Zr-Pt-Ga compound Zr2PtGa2 [P4/mbm] by r2SCAN → DOS near EF (about ±0.2 eV) 0.310 states/eV per atom
Ba-Sc-Au compound BaScAu [P4/nmm], (101) facet, 12.1 Å slab by BEEF-vdW → DOS near EF (about ±0.2 eV) 1.477 states/eV per atom
Mg-Ce-Cu compound MgCeCu2 [P63/mmc] by r2SCAN → DOS near EF (about ±0.2 eV) 1.467 states/eV per atom
Ag-Cu-Zn compound AgCu2Zn3 [P4/mmm], (110) facet, 4.0 Å slab by r²SCAN+SOC (remark: doubtful) → DOS near EF (about ±0.2 eV) 0.375 states/eV per atom
Ni-Zn compound Ni7Zn3 [C2/m], (010) facet, 7.2 Å slab by PBEsol → DOS near EF (about ±0.2 eV) 1.102 states/eV per atom, spin polarization around the Fermi energy -45.88 %, maximum atom-resolved spin moment 0.488 μB
Ti-Ta-Nb compound TiTa2Nb2 [C2/m], (110) facet, 8.7 Å slab by HISS → DOS near EF (about ±0.2 eV) 0.854 states/eV per atom
platinum silicide (PtSi2) [Pnnm], (110) facet, 12.3 Å slab by HSE06 → DOS near EF (about ±0.2 eV) 0.269 states/eV per atom
BaPtGa [P213], (001) surface, 13.6 Å film by HSE06 → DOS near EF (about ±0.2 eV) 0.473 states/eV per atom
Ca-Ir-In compound Ca2Ir2In [P4/mbm], (100) facet, 10.3 Å slab by PBEsol → DOS near EF (about ±0.2 eV) 0.512 states/eV per atom
barium yttrium osmium oxide (Ba2YOsO6) [Fm-3m], (110) facet, 5.9 Å slab by PBEsol (remark: not the ground state) → DOS near EF (about ±0.2 eV) 0.441 states/eV per atom, spin polarization around the Fermi energy 19.41 %, maximum atom-resolved spin moment 1.045 μB
WMoGe2Si2 (110) [P4/mmm], 6.9 Å slab by r2SCAN → DOS near EF (about ±0.2 eV) 0.695 states/eV per atom
Sc-In-Al compound ScInAl, (11-20)-oriented film, t ≈ 14 Å, outermost Al atoms replaced with Mg by HISS → DOS near EF (about ±0.2 eV) 0.376 states/eV per atom
Co-Pt-Ni compound CoPt2Ni4 [C2/m] by r2SCAN → DOS near EF (about ±0.2 eV) 1.093 states/eV per atom, spin polarization around the Fermi energy -72.95 %, maximum atom-resolved spin moment 2.013 μB
PdTe [R3m], (11-20) surface, 5.5 Å film by vdW-DF-cx → DOS near EF (about ±0.2 eV) 0.558 states/eV per atom
Mg4AgCu [I422], (100) surface, 6.5 Å film by PBEsol (remark: doubtful) → DOS near EF (about ±0.2 eV) 0.447 states/eV per atom
Ni-Au-Bi compound Ni3AuBi8 [R-3], (0001) facet, 3.7 Å slab by HISS (remark: doubtful) → DOS near EF (about ±0.2 eV) 0.367 states/eV per atom
Nb2Ru [P-3m1], (10-10) surface, 15.6 Å film by PBEsol → DOS near EF (about ±0.2 eV) 0.735 states/eV per atom
gadolinium scandium germanide (GdScGe) [I4/mmm], (001) facet, 15.5 Å slab by r2SCAN → DOS near EF (about ±0.2 eV) 0.563 states/eV per atom, spin polarization around the Fermi energy 70.35 %, maximum atom-resolved spin moment 7.046 μB
Zr-Ti-Cu compound ZrTiCu [I4mm] by PBEsol → DOS near EF (about ±0.2 eV) 0.643 states/eV per atom, Fermi velocity averaged over the Fermi surface 3.394 10⁵ m/s
Zr3PtNi2Zn3 [P-62m], (10-10) surface, 6.0 Å film by r2SCAN → DOS near EF (about ±0.2 eV) 0.932 states/eV per atom
BaPdSn3 [I4mm], (100) surface, 9.8 Å film by BEEF-vdW (remark: doubtful) → DOS near EF (about ±0.2 eV) 0.467 states/eV per atom
La-Ru-Au compound La4RuAu [C2/c], (100) facet, 8.3 Å slab by PBEsol → DOS near EF (about ±0.2 eV) 1.204 states/eV per atom
La-Pd-Ga compound La2PdGa10, (101)-oriented film, thickness: approx. 13 Å, indexing: ordered cell, substitution: Ge for outermost Ga by HSE06 → DOS near EF (about ±0.2 eV) 0.254 states/eV per atom
Sc-V-Ru compound ScV4Ru5 [P4/mmm], (110) facet, 8.5 Å slab by r2SCAN → DOS near EF (about ±0.2 eV) 0.777 states/eV per atom
Fr2WBr6 [Fm-3m], (111) surface, 12.3 Å film by BEEF-vdW → DOS near EF (about ±0.2 eV) 1.658 states/eV per atom
Co2Ni2GeSi3 [Fmm2] by HSE06 → DOS near EF (about ±0.2 eV) 0.148 states/eV per atom, spin polarization around the Fermi energy -28.80 %, maximum atom-resolved spin moment 0.806 μB
Mg2Pd3Sn2 [R3m] by r2SCAN → DOS near EF (about ±0.2 eV) 0.368 states/eV per atom
Ba-Au-In-Bi compound BaAu2InBi [I-4m2], (100) facet, 9.4 Å slab by r2SCAN → DOS near EF (about ±0.2 eV) 0.455 states/eV per atom
TiPdP, (001) film, about 11 Å thick (on the ordered crystal's own axes), with Hf for the outermost Ti by WC → DOS near EF (about ±0.2 eV) 0.701 states/eV per atom
Sc-Zr-Ru-Co compound ScZrRuCo [P4mm], (110) facet, 9.0 Å slab by PBEsol → DOS near EF (about ±0.2 eV) 0.892 states/eV per atom
La3Co2Ge4 [C2/m] by HISS → DOS near EF (about ±0.2 eV) 0.275 states/eV per atom
potassium ruthenium oxide (KRuO3) [R-3m], (10-11) facet, 4.5 Å slab by HSE06 → DOS near EF (about ±0.2 eV) 0.559 states/eV per atom